PET-OMat-S (machine-learned potential) predicts that hexagonal Ni4SiGe in P-6m2, No. 187 has an atomic volume of 11.4 Å³/atom.